Calculated properties

thermal ALD MoSi2 (substrate: hexagonal MoSi2(10-11), termination: Si, pulse order: MoCl5, SiH3N(CH3)2), doses: 10 Pa for 2 s then 100 Pa for 10 s, with 5 s purges by a mean-field microkinetic model on optB88-vdW//rev-vdW-DF2 (worse than guessing on published processes) (remark: this model missed its lab check; some by-products' volatility is assumed; saturation is unsure, as dense layers rebuild the surface; no growth of MoSi2, with solid MoCl2 favoured; that may be false, as this functional puts deposition too far uphill; not yet steady) => net growth per cycle (GPC) of Mo at 100 °C 0.00 atoms/nm², net growth per cycle (GPC) of Si at 100 °C 0.00 atoms/nm²
thermal ALD, film: Mo5Si3, starting surface: Mo5Si3(110), Si-terminated, pulse sequence: MoF6, SiHCl3, H2, doses: 10 Pa for 2 s then 100 Pa for 10 s then 100 Pa for 10 s, with 5 s purges by a mean-field microkinetic model on optB88-vdW//rev-vdW-DF2 (worse than guessing on published processes) (remark: this model missed its lab check; saturation is unsure, as dense layers rebuild the surface; no growth of Mo5Si3, with solid MoCl2 favoured; that may be false, as this functional puts deposition too far uphill) => net growth per cycle (GPC) of Mo at 200 °C 0.00 atoms/nm², net growth per cycle (GPC) of Si at 200 °C 0.00 atoms/nm²
thermal ALD of Mo on Mo(111) from MoO2(acac)2, then HCOOH, doses: 10 Pa for 2 s then 100 Pa for 10 s, with 5 s purges, acac: acetylacetonate by a mean-field microkinetic model on r2SCAN+rVV10//rev-vdW-DF2 (worse than guessing on published processes) (remark: this model missed its lab check; the precursor already loosens a ligand as it lands; the model has no sink for the precursor's carbon, so any that stays limits growth; a real surface may go on oxidising; no growth of Mo, with solid C favoured; that may be false, as this functional puts deposition too far uphill; not yet steady) => net growth per cycle (GPC) of Mo at 200 °C 0.00 atoms/nm²
thermal ALD of Mo3Si on Si-terminated Mo3Si(110) from Mo(N(CH3)2)4, then Si2H6, doses: 10 Pa for 2 s then 100 Pa for 10 s, with 5 s purges by a mean-field microkinetic model on rev-vdW-DF2 (worse than guessing on published processes) (remark: this model missed its lab check; growth from the precursor alone may be false; the model has no sink for the precursor's carbon, so any that stays limits growth; saturation is unsure, as dense layers rebuild the surface; no growth of Mo3Si, with solid C favoured; that may be false, as this functional puts deposition too far uphill; the precursor alone deposits more if its residues can form a compound; not yet steady) => net growth per cycle (GPC) of Mo at 300 °C 0.11 atoms/nm², net growth per cycle (GPC) of Si at 300 °C 0.22 atoms/nm², net growth per cycle (GPC) of Mo at 400 °C 0.076 atoms/nm², net growth per cycle (GPC) of Si at 400 °C 0.15 atoms/nm²